DFT results

Within HSE06, TbAuAs₂ (Cmce, #64) (remark: 4f levels left out) is found to have a computed band gap of 0.0 eV.
As measured, Cu3SnS4 (I-42m) has a density of 4.56 g/cm³ (kuramite). Within PBE, Cu₃SnS₄ (I4̄2m, #121) is found to have a density of 4.60 g/cm³, an energy above competing phases of -16 meV/atom, a cohesive energy of 3.59 eV/atom and a states at Fermi level of 0.52 per eV per atom.
LiPb2O2Br (Pmmn) was studied in r²SCAN, where its density equals 6.60 g/cm³, its energy above competing phases equals 7 meV/atom and its cohesive energy equals 3.80 eV/atom.
Li₃BO₃ (lithium orthoborate) (R3m, #160) was studied in PBE, where its energy of formation equals -2.2 eV per atom.
Hf₅Ga₄Pb (Cmcm, #63) was studied in r²SCAN, where its computed band gap equals 0.0 eV.
Within r²SCAN, Cs₂RhN₂ (P3̄m1, #164) is found to have a density of 4.71 g/cm³, a cohesive energy of 3.46 eV/atom and a states at Fermi level of 0.22 per eV per atom.
Ba₂HoOsO₆ (Fm3̄m, #225) was studied in r²SCAN, where its density equals 8.28 g/cm³ and its energy above competing phases equals -100 meV/atom.
Within PBE, Li₅Y₃Al₂Si₄ (Immm, #71) is found to have a density of 3.02 g/cm³, a cohesive energy of 3.68 eV/atom and a states at Fermi level of 0.46 per eV per atom.